Simulation summary

Crystal  Symmetry  Case  Theory  Remark  Result
Na3B20  Cmmm, orthorhombic  neutral V_B (site 4 of 6), supercell of 46 atoms  HISS  -  electronic DOS in a window of about ±0.4 eV centered on the Fermi energy 0.045 states/eV per atom
Zr6CN2  P-31m, trigonal  -  r²SCAN  -  electronic DOS in a window of about ±0.4 eV centered on the Fermi energy 0.750 states/eV per atom
Ca3Ti5SbO12  Cm  middle pair  r²SCAN  -  electronic DOS in a window of about ±0.4 eV centered on the Fermi energy 0.364 states/eV per atom; pair association energy (negative favors association) 0.347 eV
Ti6CoSe2  P31m, trigonal  neutral Co_Ti (12-fold site), supercell of 27 atoms  HSE  -  electronic DOS in a window of about ±0.4 eV centered on the Fermi energy 0.492 states/eV per atom
YLu3S3O4  Amm2, orthorhombic  -  SCAN  -  calculated band-gap energy 2.29 eV
HfSSe  C2/c, monoclinic  -  rev-vdW-DF2  -  atomic volume 23.5 Å^3/atom
MoTlOI4  C2, monoclinic  -  rVV10  not the ground state  wavenumber of the lowest-lying optical phonon at the Brillouin zone centre (negative if imaginary) 34.67 cm⁻¹
MgMnIn4Se5S3  P1, triclinic  -  GGA-PBEsol  -  formation energy from the elements -0.60 eV per atom
Ti2MnF9  P-3m1, trigonal  Cl_F (next to 1 Mn and 1 Ti), 1-in-27 replacement  r²SCAN  -  lattice parameter a 5.477 Å; c 7.026 Å; mean dopant–neighbour distance over the 2 closest atoms 2.386 Å; relative change in mean atomic volume -1.672 %
NbPtGe  Pnma, orthorhombic  (010) surface plane, 5.9 Å thick film  GGA-PBEsol  -  WF 4.62 eV
SnWO5  C2, monoclinic  -  GAM  -  calculated largest energy gap near the Fermi level 2.304 eV; calculated HOMO-LUMO energy gap ΔE_HL 2.304 eV
BaRhIrSn2  I-4m2  -  GGA-PBEsol  -  electronic DOS in a window of about ±0.4 eV centered on the Fermi energy 0.467 states/eV per atom
MnCo3Ni6  P21/m, monoclinic  -  GGA-PBEsol  -  formation energy from the elements 0.00 eV per atom
TaTiSi  P4/mbm, tetragonal  -  BEEF-vdW  -  atomic volume 15.8 Å^3/atom
La3YO6  R-3  -  vdW-DF-C09  -  calculated largest energy gap near the Fermi level 3.844 eV; calculated HOMO-LUMO energy gap ΔE_HL 3.844 eV
NiFe  I41/amd, tetragonal  (110) surface plane, 9.9 Å thick film  r²SCAN  -  electronic DOS in a window of about ±0.2 eV centered on the Fermi energy 0.769 states/eV per atom; spin polarisation of the electronic states near the Fermi level -63.99 %; largest single-site spin moment (m_max) 3.266 μ_B